{"compound": "cubic TaPtAl", "space_group": "F4̄3m, no. 216", "method": "r2SCAN", "calculated density [g/cc]": 12.18, "energy above the convex hull of competing phases [meV per atom]": 26, "cohesive energy per atom [eV/atom]": 6.52}
{"compound": "tetragonal Sr₃GeO₅", "space_group": "P4/ncc, no. 130", "method": "HSE06", "E_form [eV/atom]": -2.62}
{"compound": "tetragonal RbPtBi", "space_group": "I4/mmm, no. 139", "method": "r²SCAN+rVV10", "bulk modulus B [GPa]": 31}
{"compound": "monoclinic Hf₆C₅", "space_group": "C2/m, no. 12", "method": "r2SCAN", "calculated density [g/cc]": 12.51, "energy above the convex hull of competing phases [meV per atom]": -14, "cohesive energy per atom [eV/atom]": 7.97, "N(EF) [per eV per atom]": 0.21}
{"compound": "orthorhombic TiNiAl", "space_group": "Imma, no. 74", "method": "r2SCAN", "E_form [eV/atom]": -0.55}
{"compound": "tetragonal Cs₂Ir₈BeAl₅Ge₂", "space_group": "I4/mmm, no. 139", "method": "r²SCAN+rVV10", "calculated density [g/cc]": 11.01, "energy above the convex hull of competing phases [meV per atom]": 62, "cohesive energy per atom [eV/atom]": 5.86, "N(EF) [per eV per atom]": 0.37}
{"compound": "monoclinic Li₁₀Lu₁₀O₁₉", "space_group": "P2, no. 3", "method": "r2SCAN", "E_form [eV/atom]": -3.08}
{"compound": "monoclinic In₈Al₄SbAs₁₁", "space_group": "Pm, no. 6", "method": "r²SCAN+rVV10", "G-modulus [GPa]": 32, "Young's modulus E [GPa]": 82}
{"compound": "tetragonal LaNi₂B₂C", "space_group": "I4/mmm, no. 139", "method": "r2SCAN", "E_form [eV/atom]": -0.47}
{"compound": "AlSb", "space_group": "P42/mnm", "method": "r2SCAN", "calculated density [g/cc]": 3.99, "energy above the convex hull of competing phases [meV per atom]": 77, "cohesive energy per atom [eV/atom]": 3.26, "observed": "AlSb (zincblende, F-43m): density 4.22 g/cm³, cohesive energy 165 kcal/mol"}
{"compound": "rhombohedral NdYC", "space_group": "R3̄m, no. 166", "method": "rev-vdW-DF2", "remark": "4f moments left out", "net magnetic moment μ [Bohr magnetons per atom]": 0.00}
{"compound": "tetragonal Cs₃W₂Si₂N₈", "space_group": "P4̄m2, no. 115", "system": "(101) slab", "method": "r2SCAN", "surface energy per unit area [J m-2]": 0.85}